Simulation summary

Task: estimate the DFT (r2SCAN) result for a Ga atom (bonded to 4 O; 3.18 Å from the defect) at an O vacancy holding one H (charge +1; as H on metal; the missing O was bonded to 1 In, 1 Ga and 1 Zn; nearest metals Zn at 1.8 Å, Ga at 2.2 Å, In at 2.2 Å, Ga at 3.2 Å and Zn at 3.7 Å) in low-density a-InGaZnO₄ (ρ = 4.75 g/cm³) (remark: such values missed their lab check; a learned potential made the glass).
Answer: C_Q(⁷¹Ga) 24.4 MHz and EFG asymmetry parameter η 0.22

Q: What does DFT (r2SCAN) give for a Ga atom (bonded to 5 O; 3.27 Å from the defect) at an O vacancy (charge +2; the missing O was bonded to 3 Ga; nearest metals Ga at 2.2 Å, Ga at 2.3 Å, Ga at 2.7 Å, Ga at 3.3 Å and Ga at 3.8 Å) in Ga₂O₃ in the amorphous state (remark: such values missed their lab check; a learned potential made the glass)?
A: The C_Q(⁷¹Ga) is 7.7 MHz and the EFG asymmetry parameter η is 0.60.

Task: estimate the r²SCAN with semicore states result for a Ga atom (bonded to 4 O at 1.81 to 1.91 Å) in amorphous indium gallium zinc oxide with an atomic ratio of In:Ga:Zn = 1:3:2 (defect-free, quenched sample 4) (remark: such values missed their lab check; a learned potential made the glass; the sign means little, as η is near 1).
Answer: C_Q(⁷¹Ga) -16.4 MHz

Q: What does LAK on r²SCAN geometries give for a Ga atom (bonded to 5 O; 2.85 Å from the defect) at interstitial H (charge -1; as H on metal; nearest metals Ga at 1.6 Å, Ga at 1.7 Å, Ga at 2.9 Å, Ga at 3.1 Å and Ga at 3.2 Å) in amorphous indium gallium zinc oxide with an atomic ratio of In:Ga:Zn = 1:4:1 (remark: such values missed their lab check; a learned potential made the glass; usually not the lowest form at this charge)?
A: The C_Q(⁷¹Ga) is 9.2 MHz.